First-principles data

- In4AlN5 (Cm): PET-MAD-S 1.6 (machine-learned potential) softest optical mode frequency at q = 0 (negative if unstable) 95.16 cm^-1
- LiGaO2 (I-42d), (110) surface, 9.5 Å film: HISS E_vac − E_VBM 7.97 eV